DFT results

Task: estimate the r2SCAN+rVV10 result for fcc Al(111) grown on tetragonal Mo3B2(110), fit 3.
Answer: work of interfacial separation 4.09 J/m2, minimum interfacial distance 2.60 Å and CPD -0.916 eV

Task: estimate the r2SCAN+rVV10 result for R-3m Bi2Te3(0001) on P63/mmc WSe2(0001).
Answer: work of interfacial separation 0.265 J/m2, minimum interfacial distance 3.61 Å and interfacial dipole energy 0.0225 eV

Task: estimate the r2SCAN+rVV10 result for cubic Rb3AuO(110) grown on cubic GaN(110).
Answer: work of interfacial separation 1.22 J/m2, minimum interfacial distance 1.86 Å and interfacial dipole energy -4.18 eV

Task: estimate the r2SCAN+rVV10 result for C2/c ZrMo2O8(001) on F-43m AlP(110).
Answer: work of interfacial separation 1.07 J/m2, minimum interfacial distance 1.70 Å and interfacial dipole energy 0.205 eV